## fluorine–zirconium neutral-atom pair in isolation, lowest electronic state found
scalar-relativistic r²SCAN results
highest occupied one-electron energy level at an internuclear separation of 1 Å: -2.80 eV
highest occupied one-electron energy level at an internuclear separation of 1.1 Å: -2.55 eV
highest occupied one-electron energy level at an internuclear separation of 1.2 Å: -2.45 eV
highest occupied one-electron energy level at an internuclear separation of 1.3 Å: -3.64 eV
highest occupied one-electron energy level at an internuclear separation of 1.4 Å: -3.75 eV
highest occupied one-electron energy level at an internuclear separation of 1.5 Å: -2.68 eV